Computed values

| Crystal | Case | Method | Minimum N-W distance between adsorbate N and surface W [Å] | Largest N-H bond length change, adsorbed minus free molecule [Å] |
|---|---|---|---|---|
| NH3 adsorbed on W(110)-(2×1)-O with 0.5 ML O in threefold hollows | molecular adsorbate, areal density 0.88 nm⁻² | r2SCAN+rVV10 | 2.29 | 0.006 |